Computed values

Sc2Ti2Cu2O (I4/mmm) / r2SCAN / first-stage gravimetric Mg uptake capacity: 2.6 %
TaN(100) [Fm-3m] deposited on CaO(100) [Fm-3m] / r2SCAN+rVV10 (remark: this method failed a lab check: work of separation) / work of separation (WoS): 0.866 J/m2
LaMg3(100) [Fm-3m] deposited on CaO(100) [Fm-3m], coincidence cell 2 / r2SCAN+rVV10 (remark: this method failed a lab check: work of separation) / work of separation (WoS): 0.705 J/m2
F-43m ZnS(110) on Cc Ga2Se3(010) / r2SCAN+rVV10 / work of separation (WoS): 1.13 J/m2 / shortest interfacial contact distance: 2.30 angstrom / interfacial dipole: 0.547 eV
β-In0.25Ga1.75O3–β-Al1.25In0.25Ga0.5O3 heterointerface, (010) orientation, at the in-plane lattice constant of β-Al0.25In0.25Ga1.5O3 / a dielectric-dependent hybrid + spin-orbit coupling (remark: this method failed a lab check: barrier for holes) / valence band lineup (β-In0.25Ga1.75O3 measured from β-Al1.25In0.25Ga0.5O3): 0.0936 eV
BiClTe on PtSe2 / r2SCAN+rVV10 / interlayer binding energy: 12.9 meV Å⁻² / interface spacing: 3.53 angstrom / interfacial dipole: -0.0906 eV
Al2O3(100) [C2/m]/TiO2(100) [P42/mnm] heterostructure / r2SCAN+rVV10 with HSE06 band edges / valence band lineup (Al2O3 measured from TiO2): -0.0346 eV / conduction band lineup (Al2O3 measured from TiO2): 3.23 eV
CaZrO3(010) [Pnma]/Sr2TiO4(001) [I4/mmm] heterostructure / r2SCAN+rVV10 with HSE06 band edges / valence band lineup (CaZrO3 measured from Sr2TiO4): 0.243 eV / conduction band lineup (CaZrO3 measured from Sr2TiO4): 2.34 eV
Pmmn Cu3Ge(100) on P42/mnm ZnSb2O6(101) / r2SCAN+rVV10 / shortest interfacial contact distance: 1.85 angstrom / interfacial dipole: -1.07 eV
Fm-3m SrTe(100) on P42/mnm TiO2(100) / r2SCAN+rVV10 with HSE06 band edges / valence band lineup (SrTe measured from TiO2): 2.75 eV / conduction band lineup (SrTe measured from TiO2): 1.57 eV
Lu3InO (Pm-3m) / r2SCAN / bulk modulus: 94 GPa
CaS(100) [Fm-3m] deposited on BaTiO3(100) [P4mm], coincidence cell 2 / r2SCAN+rVV10 / work of separation (WoS): 0.717 J/m2 / shortest interfacial contact distance: 2.40 angstrom / interfacial dipole: -0.360 eV
Fm-3m SrF2(111) on Pa-3 SrN2O6(111) / r2SCAN+rVV10 / work of separation (WoS): 0.293 J/m2 / shortest interfacial contact distance: 2.65 angstrom / interfacial dipole: -0.560 eV
TiTaVC2 (R3m) / r2SCAN / density: 8.78 g cm⁻³ / decomposition energy (negative if stable): 29 meV atom⁻¹ / cohesive energy (E_coh): 7.28 eV per atom / D(EF): 0.26 per eV per atom
MgF2(101)/TiAl(101) interface / r2SCAN+rVV10 with HSE06 band edges / Schottky barrier Φn: 2.75 eV
monolayer ZrSe3/Pt(111) interface / r2SCAN+rVV10 with HSE06 band edges (remark: the sheet didn't stay whole; this method failed a lab check: a barrier's change between two contacts, against spectra) / Schottky barrier Φn: 0.337 eV / Schottky barrier Φp: 0.887 eV